Within r²SCAN, an O atom (bonded to 3 Ga; 3.78 Å from the defect) at an O vacancy (charge +2; the missing O was bonded to 1 In and 2 Ga; nearest metals Ga at 2.4 Å, In at 2.5 Å, Ga at 2.5 Å, In at 3.1 Å and Ga at 3.6 Å) in In-Ga-O in the amorphous phase (In:Ga at. ratio 1:2) (remark: such values missed their lab check; a learned potential made the glass; includes a lasting rearrangement of the glass) is found to have a ¹⁷O quadrupole coupling constant (C_Q) of 6.76 MHz and an EFG tensor asymmetry of 0.28.

Within RPBE//rev-vdW-DF2, the reaction HCHO* → HCO* + H* on Ru(0001) precovered with 9.8 CO per nm² (1.02 nm² cell) is found to have an activation barrier relative to the adsorbed reactant of 0.57 eV, a transition-state energy relative to the separately adsorbed products of 0.72 eV and a TS energy shift, covered minus clean surface, gas-referenced of 0.92 eV.